First-principles data

crystal; space group; theory; result
Ta2Mn5AlB2; P4/mbm, no. 127; r²SCAN; density of states at the Fermi energy 0.37 per eV per atom
Rb3LiPu2O6; C2/m; r²SCAN; "m*_h,b 1.0 m_0; hole eff. mass (5° from a) 5.0 m_0; effective mass of holes at 5° to the ab-plane normal 28 m_0"
Y3IrPt2In2Sn; Amm2, no. 38; r²SCAN; "5p-projected electron count per Sn site in the occupied bands 2.8; E_F-referenced center of mass of the occupied Sn 5p partial DOS -3.13 eV"
Rb3LaBi2Te6; C2/m, no. 12; r2SCAN+rVV10; "mean energy of the filled bismuth 6s states measured from the valence band edge -10.05 eV; 6p-projected electron count per Bi site in the occupied bands 2.5; 5s-projected electron count per Te site in the occupied bands 1.8; mean energy of the filled tellurium 5s states measured from the valence band edge -9.62 eV; 5p-projected electron count per Te site in the occupied bands 4.7; mean energy of the filled tellurium 5p states measured from the valence band edge -1.10 eV"
Hf3Mn2Ga4; C2/m, no. 12; r²SCAN; unsigned on-site spin magnetic moment (Mn, w/ SOC) 3.36 Bohr magnetons
Sr2Ni; C2/m, no. 12; r2SCAN+rVV10; "principal EFG component V_zz at the Ni site -1.62 ×10²¹ V/m²; asymmetry parameter η of the Ni EFG tensor 0.42; size of the Ni NMR quadrupolar coupling C_Q 6.36 MHz; highest nuclear quadrupole resonance frequency of nickel 3.27 MHz"
ordered Cs0.8Rb0.2Cl; I4/mmm, no. 139; r2SCAN+rVV10; "minimum Rb–Cl interatomic distance 3.30 Å; minimum Cs–Cl interatomic distance 3.39 Å"
KVF4; Pna21; r2SCAN+U; "conduction-band density-of-states effective mass 31 m_0; effective density of states in the conduction band at 300 K 4.2e+21 cm^-3; energy offset of the next same-spin conduction band 0.00 eV; hole DOS mass m_dh 36 m_0; hole effective density of states (Nv) at 300 K 5.4e+21 cm^-3; ΔE to next VB (same spin) 0.00 eV"